{"formula": "aqueous complexation of [Ag(H2O)4]⁺ by C2O4²⁻ yielding [Ag(C2O4)(H2O)2]⁻ + 2 H2O", "case": "ligand, in any protonation state: oxalate", "xc": "PBE0-D3(BJ)/SMD//B3LYP-D4 with 12 explicit outer waters", "remark": "the same calculation in ωB97M-V/SMD missed its lab check; the method's mean absolute error on like measurements is 2.2 log units", "log10 of the stability constant at 25 °C": -0.2}